Calculated properties

| crystal | symmetry | theory | remark | result |
|---|---|---|---|---|
| trigonal CoSrO₆Br | P312 | hybrid DFT (HSE06) | without LO-TO splitting | highest Γ-point phonon frequency 734 cm-1 |
| tetragonal Zn₂AgMgSe₄ | I4̄2m | hybrid DFT (HSE06) | - | formation energy from the elements -0.7 eV atom⁻¹ |